| Formula | Symmetry | System | Method | Result | expt. |
|---|---|---|---|---|---|
| orthorhombic Ag3SeF2 | Immm | (010) face, 7.7-Å-thick slab | HSE06 hybrid DFT | calculated band gap 0.00 eV | - |
| triclinic Ba2Mg2Ga | P-1 | Si at the Ga position (SiGa), 1 of 6 replaced | PET-MAD-S 1.6 (machine-learned potential) | substitution energy 0.14 eV | - |
| orthorhombic Mo4NiCuAl10 | Pmmm | neutral Mo on the Al site (MoAl) (next to 8 Al and 4 Mo), 32-atom supercell, referenced to the pure elements | PET-OMat-S (machine-learned potential) | formation energy 1.44 eV | - |
| TiNi2ZnAl4 | I4/mmm | Zr substituting for Ti, 1 in 4 | PET-MAD-S 1.6 (machine-learned potential) | substitution energy -0.29 eV | - |
| Ti3ZnN | P63/mmc | neutral Ti vacancy, 30-atom cell | r2SCAN meta-GGA | density of states within about 0.4 eV of the Fermi level 0.578 states/eV per atom | - |
| Mg2Rh2Si | P4/mbm | (100) surface, 6.1 Å film | r2SCAN meta-GGA | density of states within about 0.2 eV of the Fermi level 0.621 states/eV per atom | - |
| triclinic Cd3Hg2ZnTe6 | P1 | neutral F at an interstitial site (F_i), 36-atom supercell, referenced to the pure elements | SevenNet-l3i5+D3(BJ) (machine-learned potential) | formation energy -2.62 eV | - |
| SrLa2 | - | (110) slab, approximately 8 Å thick, with Eu on the outermost Sr sites | DFT (PBEsol) | spin polarisation near the Fermi level 13.68 %; largest spin moment on one atom 7.149 μB | - |
| tetragonal Rh2Pt | I4/mmm | (110) face, 9.5-Å-thick slab | r2SCAN meta-GGA | surface energy 2.48 J/m² | - |
| RuSe2 | C2/m | - | SG4 | calculated band gap 0.00 eV | RuSe2 (Pa-3): optical gap 1.0 eV (300 K, direct) |
| monoclinic Eu2CN2Cl2 | C2/m | (100) face, 9.4-Å-thick slab | r2SCAN meta-GGA | net magnetic moment 2.00 μB per atom | - |
| orthorhombic MnSn2SbO8 | Cmmm | neutral O vacancy (VO) (next to 1 Mn, 1 Sb and 1 Sn), 24-atom host supercell | r2SCAN meta-GGA | density of states within about 0.4 eV of the Fermi level 0.044 states/eV per atom; spin polarisation near the Fermi level 99.74 %; net spin moment of the cell 8 μB; largest spin moment on one atom 3.467 μB | - |
| orthorhombic Sc6ZnAl5 | Cmmm | (010) face, 7.1-Å-thick slab | r2SCAN+D3(BJ) | work function 4.12 eV | - |
| orthorhombic Cd2Zn3S2Se3 | Imm2 | (100) face, 8.0-Å-thick slab | BEEF-vdW | electron affinity 4.32 eV | - |
| tetragonal MgRuGa | I4mm | (110) face, 11.2-Å-thick slab | DFT (PBEsol) | work function 4.25 eV | - |
| cubic RuPtZnAl | F-43m | - | TM | density of states within about 0.2 eV of the Fermi level 0.294 states/eV per atom; mean Fermi velocity 7.782 10⁵ m/s | - |